Simulation summary

Formula	Space group	Case	Method	Remark	Result
CuBr-IV	P4/nmm	under biaxial strain of +2.25% in the (001) plane, other dimensions fixed	PBE+D3(BJ)	doubtful: a control may not isolate what it is meant to, or may not be quite as described	⟨d_NN⟩ 2.515 Å; minimum first-shell distance around Cu 2.515 Å
GaP	-	in the unit cell of GaAs	DFT (PBE)	-	⟨d_NN⟩ 2.489 Å; mean distance d_avg of the 4 nearest atoms from the P site 2.489 Å
AuBS2	I-42d	in the unit cell of AgBS2	DFT (PBE)	-	⟨d_NN⟩ 2.111 Å; mean distance d_avg of the 4 nearest atoms from the Au site 2.548 Å
Sn4SSeTe6	P3m1	on the lattice of Mo4SSeTe6	rev-vdW-DF2	-	⟨d_NN⟩ 2.935 Å; mean distance d_avg of the 6 nearest atoms from the Sn site 2.979 Å
T′-Nd2CuO4	I4/mmm	shear strain of +3.6% between the [100] and [001] directions	DFT (PBE)	-	⟨d_NN⟩ 2.169 Å; minimum first-shell distance around O 1.976 Å; distance from O to its farthest first-shell neighbor 2.346 Å
PdPb2	I4/mcm	under biaxial strain of +4.5% in the (001) plane, other dimensions fixed	DFT (r2SCAN)	-	⟨d_NN⟩ 3.042 Å; minimum first-shell distance around Pd 2.954 Å; distance from Pd to its farthest first-shell neighbor 3.086 Å
Mg2ZnO3	P3m1	under biaxial strain of -2.4% in the (0001) plane, other dimensions fixed	DFT (r2SCAN)	-	⟨d_NN⟩ 1.937 Å; minimum first-shell distance around Zn 1.950 Å; distance from Zn to its farthest first-shell neighbor 1.960 Å
Al2PbSnO6	Pmm2	on the lattice of Sc2PbSnO6	DFT (PBEsol)	-	⟨d_NN⟩ 1.945 Å; mean distance d_avg of the 6 nearest atoms from the Al site 2.161 Å
HgSn4S5	I4/mmm	in the unit cell of PbSn4S5	DFT (PBEsol)	-	⟨d_NN⟩ 2.826 Å; mean distance d_avg of the 6 nearest atoms from the Hg site 2.904 Å
HfSSe	-	nanosheet, uniaxial strain ε_xx = +0.8%, x ∥ shortest lattice vector	DFT (PBEsol)	-	⟨d_NN⟩ 2.567 Å; vertical height h between the lowest and highest atoms 2.999 Å; minimum first-shell distance around Hf 2.522 Å; distance from Hf to its farthest first-shell neighbor 2.663 Å; in-plane lateral strain -0.160 %
MnSiN2	Cm	uniaxial strain ∥ [001]: -4.5%, transverse dimensions constant	DFT (PBEsol)	-	⟨d_NN⟩ 1.749 Å; minimum first-shell distance around Si 1.678 Å; distance from Si to its farthest first-shell neighbor 1.739 Å
NaOH	R3m	shear strain of +1.5% between the [0001] and [11-20] directions	DFT (PBEsol)	-	⟨d_NN⟩ 1.387 Å; minimum first-shell distance around Na 2.213 Å; distance from Na to its farthest first-shell neighbor 2.378 Å
NiO	-	sheet, -1.2% uniaxial strain in its plane, at right angles to a shortest lattice vector	DFT (PBEsol)	-	⟨d_NN⟩ 1.865 Å; vertical height h between the lowest and highest atoms 0.065 Å; minimum first-shell distance around O 1.865 Å; distance from O to its farthest first-shell neighbor 1.897 Å; in-plane lateral strain 0.555 %
Ba2InSbO6	R-3	-	DFT (PBEsol)	doubtful	⟨d_NN⟩ 2.187 Å
InGaSSe	-	nanosheet, in-plane uniaxial ε = +1.2%, ⊥ shortest lattice translation	DFT (PBE)	-	⟨d_NN⟩ 2.532 Å; vertical height h between the lowest and highest atoms 5.030 Å; minimum first-shell distance around S 2.438 Å; distance from S to its farthest first-shell neighbor 2.452 Å; in-plane lateral strain -0.270 %
CrWN2	R-3m	in the unit cell of CrNbN2	DFT (PBEsol)	-	⟨d_NN⟩ 2.092 Å; mean distance d_avg of the 6 nearest atoms from the W site 2.161 Å
rutile-type ZrO2	P42/mnm	under biaxial strain of +1% in the (001) plane, other dimensions fixed	DFT (PBEsol)	-	⟨d_NN⟩ 2.107 Å; minimum first-shell distance around O 2.107 Å; distance from O to its farthest first-shell neighbor 2.120 Å
rhombohedral Ba2BiTaO6	-	uniaxial strain ∥ [1-100]: +2%, transverse dimensions constant	DFT (PBE)	doubtful: the cells may differ in a second way, such as a distortion that only some of them made, so their differences needn't come from the stated change	⟨d_NN⟩ 2.203 Å; minimum first-shell distance around Bi 2.377 Å; distance from Bi to its farthest first-shell neighbor 2.398 Å
Sc2YInO6	R3	+1.5% biaxial strain in the (0001) plane, other dimensions held	DFT (r2SCAN)	-	⟨d_NN⟩ 2.119 Å; minimum first-shell distance around Sc 2.085 Å; distance from Sc to its farthest first-shell neighbor 2.237 Å
hexagonal MnTe	-	uniaxial strain ∥ [1-100]: +1%, transverse dimensions constant	DFT (PBE)	-	⟨d_NN⟩ 2.858 Å; minimum first-shell distance around Te 2.858 Å; distance from Te to its farthest first-shell neighbor 2.869 Å
Pt3NiGe2Si2	Pm	+1.6% biaxial strain in the (010) plane, other dimensions held	DFT (PBE)	-	⟨d_NN⟩ 2.427 Å; minimum first-shell distance around Ge 2.464 Å; distance from Ge to its farthest first-shell neighbor 2.914 Å
LaRu2Ge2	I4/mmm	in the unit cell of LaMn2Ge2	DFT (PBE)	-	⟨d_NN⟩ 2.591 Å; mean distance d_avg of the 4 nearest atoms from the Ru site 2.438 Å
YIn2Al2N5	Cm	+2% uniaxial strain along [010], other dimensions held	DFT (PBE)	-	⟨d_NN⟩ 2.007 Å; minimum first-shell distance around Al 1.900 Å; distance from Al to its farthest first-shell neighbor 2.014 Å
ZnCdGeSiO6	R3	uniaxial strain ∥ [0001]: +3%, transverse dimensions constant	DFT (r2SCAN)	-	⟨d_NN⟩ 1.865 Å; minimum first-shell distance around Ge 1.852 Å; distance from Ge to its farthest first-shell neighbor 1.967 Å
InS	-	nanosheet	DFT-LDA	-	⟨d_NN⟩ 2.501 Å; vertical height h between the lowest and highest atoms 3.093 Å; unit-cell parameter a 3.838 Å; lattice parameter b 10.85 Å; mean distance d_avg of the 3 nearest atoms from the S site 2.519 Å
Cs2CdPbBr6	P4/mmm	under biaxial strain of +3% in the (100) plane, other dimensions fixed	DFT (r2SCAN)	-	⟨d_NN⟩ 3.074 Å; minimum first-shell distance around Cd 2.727 Å; distance from Cd to its farthest first-shell neighbor 2.987 Å
Li3Ti2Ir3B	R3m	in the unit cell of Li3Zr2Ir3B	DFT (PBEsol)	-	⟨d_NN⟩ 2.198 Å; average distance from the Ti site to its first coordination shell 2.825 Å
InGaZnO4	R3m	+2% biaxial strain in the (0001) plane, other dimensions held	DFT (PBE)	-	⟨d_NN⟩ 2.036 Å; minimum first-shell distance around In 2.247 Å; distance from In to its farthest first-shell neighbor 2.253 Å
TaSiC2	P3m1	shear strain of +1.5% between the [11-20] and [1-100] directions	DFT (PBEsol)	-	⟨d_NN⟩ 1.952 Å; minimum first-shell distance around Ta 2.045 Å; distance from Ta to its farthest first-shell neighbor 2.161 Å
Ta2O5	C2/m	under biaxial strain of -1.5% in the (001) plane, other dimensions fixed	DFT-LDA	-	⟨d_NN⟩ 1.894 Å; minimum first-shell distance around Ta 1.875 Å; distance from Ta to its farthest first-shell neighbor 2.120 Å
CoNiSi2	Pmm2	shear strain of +1.5% between the [001] and [010] directions	DFT (PBE)	-	⟨d_NN⟩ 2.353 Å; minimum first-shell distance around Ni 2.359 Å; distance from Ni to its farthest first-shell neighbor 2.382 Å
Cs2TeSe2	Cmc21	+1.6% uniaxial strain along [010], other dimensions held	DFT (PBE)	-	⟨d_NN⟩ 3.038 Å; minimum first-shell distance around Cs 3.710 Å; distance from Cs to its farthest first-shell neighbor 4.267 Å